{"formula": "anosovite-type Ta₃N₅", "case": "interstitial oxygen (Oᵢ), chemical potentials referenced to the elemental phases", "xc": "rev-vdW-DF2 with HSE06 band edges", "remark": "a lower state may be missing; not checked against measurements", "ΔHf (EF = E_VBM + Eg/2) [eV]": -0.95, "favoured charge state with the Fermi energy at the middle of the band gap [e]": 0.00}
{"formula": "cubic Y2O3", "sg": "Ia-3", "case": "interstitial Cl, with the pure elements as reservoirs", "xc": "rev-vdW-DF2 with HSE06 band edges", "remark": "a lower state may be missing; the guest may have taken a host atom's site; not checked against measurements", "ΔHf (EF = E_VBM + Eg/2) [eV]": 0.50, "favoured charge state with the Fermi energy at the middle of the band gap [e]": -1}
{"formula": "zinc-blende AlAs", "sg": "F-43m", "case": "Br on As's site, with the pure elements as reservoirs", "xc": "rev-vdW-DF2 with HSE06 band edges", "remark": "not checked against measurements", "ΔHf (EF = E_VBM + Eg/2) [eV]": 1.28, "favoured charge state with the Fermi energy at the middle of the band gap [e]": 2}
{"formula": "orthorhombic GeSe", "case": "interstitial fluorine (Fᵢ), chemical potentials referenced to the elemental phases", "xc": "r2SCAN+rVV10 with HSE06 band edges", "remark": "a lower state may be missing; not checked against measurements", "ΔHf (EF = E_VBM + Eg/2) [eV]": -2.42, "favoured charge state with the Fermi energy at the middle of the band gap [e]": 1}
{"formula": "zinc blende ZnSe", "sg": "F-43m, no. 216", "case": "interstitial cobalt (Coᵢ), chemical potentials referenced to the elemental phases", "xc": "r2SCAN with HSE06 band edges", "remark": "a lower state may be missing; not checked against measurements", "ΔHf (EF = E_VBM + Eg/2) [eV]": 1.73, "favoured charge state with the Fermi energy at the middle of the band gap [e]": 1}
{"formula": "sinoite (Si₂ON₂)", "case": "interstitial magnesium (Mgᵢ), chemical potentials referenced to the elemental phases", "xc": "r2SCAN with HSE06 band edges", "remark": "a lower state may be missing; an unsure finite-size correction; not checked against measurements", "ΔHf (EF = E_VBM + Eg/2) [eV]": 1.14, "favoured charge state with the Fermi energy at the middle of the band gap [e]": 2}
{"formula": "2H-WSe₂", "case": "interstitial fluorine (Fᵢ), chemical potentials referenced to the elemental phases", "xc": "HSE06", "remark": "a lower state may be missing; not checked against measurements", "ΔHf (EF = E_VBM + Eg/2) [eV]": -1.08, "favoured charge state with the Fermi energy at the middle of the band gap [e]": -1, "formation energy in the -1 charge state with the Fermi level at the valence band maximum [eV]": -0.32}
{"formula": "MgO", "sg": "Fm-3m", "case": "Sc on Mg's site, with the pure elements as reservoirs", "xc": "rev-vdW-DF2 with HSE06 band edges", "remark": "not checked against measurements", "ΔHf (EF = E_VBM + Eg/2) [eV]": -1.55, "favoured charge state with the Fermi energy at the middle of the band gap [e]": 1}
{"formula": "α-quartz SiO₂", "case": "substitutional boron on the silicon site (B_Si), chemical potentials referenced to the elemental phases", "xc": "rev-vdW-DF2 with HSE06 band edges", "remark": "not checked against measurements", "ΔHf (EF = E_VBM + Eg/2) [eV]": 2.45, "favoured charge state with the Fermi energy at the middle of the band gap [e]": -1}
{"formula": "rhombohedral Bi2Te3", "sg": "R-3m", "case": "interstitial Al, with the pure elements as reservoirs", "xc": "HSE06", "remark": "a lower state may be missing; not checked against measurements", "ΔHf (EF = E_VBM + Eg/2) [eV]": -0.10, "favoured charge state with the Fermi energy at the middle of the band gap [e]": 3, "formation energy in the +3 charge state with the Fermi level at the valence band maximum [eV]": -1.35, "formation energy in the +1 charge state with the Fermi level at the valence band maximum [eV]": -0.31}
{"formula": "FeSi-type RuSi", "case": "substitutional carbon on the silicon site (C_Si), chemical potentials referenced to the elemental phases", "xc": "r2SCAN with HSE06 band edges", "remark": "an unsure finite-size correction; not checked against measurements", "ΔHf (EF = E_VBM + Eg/2) [eV]": 3.87, "favoured charge state with the Fermi energy at the middle of the band gap [e]": 0.00}
{"formula": "2H-WS₂", "sg": "P6₃/mmc, no. 194", "case": "substitutional gallium on the tungsten site (Ga_W), chemical potentials referenced to the elemental phases", "xc": "r2SCAN+rVV10 with HSE06 band edges", "remark": "a lower state may be missing; not checked against measurements", "ΔHf (EF = E_VBM + Eg/2) [eV]": 4.34, "favoured charge state with the Fermi energy at the middle of the band gap [e]": -1}